DFT results

MgCu4Sb in F-43m was studied in r²SCAN, where its heat of formation equals -0.05 eV per atom.